DFT results

## ordered MgS0.8Te0.2 (R3m)
HSE06 results
average electron effective mass: 0.26 m0

## Ca2SCl2 (P-3m1)
optB88-vdW results
average electron effective mass: 0.67 m0

## InAl4BiSb4 (Cm)
r2SCAN-L results
average electron effective mass: 0.06 m0

## Sn2ZrS4Se2 (P3m1)
vdW-DF-cx results
average electron effective mass: 0.50 m0

## KLi5Bi2 (P3m1)
r²SCAN results
average electron effective mass: 0.11 m0

## ScBrI2 (Cm)
BEEF-vdW results
remark: doubtful
average electron effective mass: 3.22 m0

## ZrP2O6F2 (P-3m1)
AK13 results
remark: doubtful
average electron effective mass: 1.46 m0

## BaMgH2O2At2 (Cm)
r²SCAN results
average electron effective mass: 0.27 m0

## MgZn4S4Se (R3m)
r2SCAN+D3(BJ) results
average electron effective mass: 0.20 m0

## NaCa2BiO (P4/mmm)
r²SCAN results
average electron effective mass: 0.18 m0

## CsMgZn3P3 (Pmm2)
r²SCAN results
average electron effective mass: 0.26 m0

## Na2CdSnTe4 (I-4)
r2SCAN+rVV10 results
average electron effective mass: 0.27 m0

## KBrCl2 (R-3m)
r²SCAN results
average electron effective mass: 1.21 m0

## K3Sc3TeSe5 (Cm)
TM results
remark: doubtful
average electron effective mass: 0.65 m0

## Rb2BaThS4 (P2/m)
PBEsol results
average electron effective mass: 0.71 m0

## SrCaZn2Cl8 (I-4)
r²SCAN results
average electron effective mass: 0.43 m0

## ScInNb2O8 (P2)
TASK results
average electron effective mass: 2.23 m0

## Rb2Li2PbO4 (C2/m)
r²SCAN results
average electron effective mass: 0.47 m0

## AgCuZnSiTe2Se2 (P1)
HISS results
average electron effective mass: 0.16 m0

## CsLiTeBr4Cl2 (C2)
TASK results
average electron effective mass: 2.98 m0

## ordered Mg0.6Hg0.4Te (R3m)
r2SCAN+SOC results
average electron effective mass: 0.08 m0

## BiScSb2S6 (R3m)
r2SCAN+D3(BJ)-ATM results
average electron effective mass: 0.27 m0

## Na2TaNbO6 (Imm2)
HSE06 results
average electron effective mass: 0.47 m0

## CsRbZnSe (F-43m)
r²SCAN results
average electron effective mass: 0.37 m0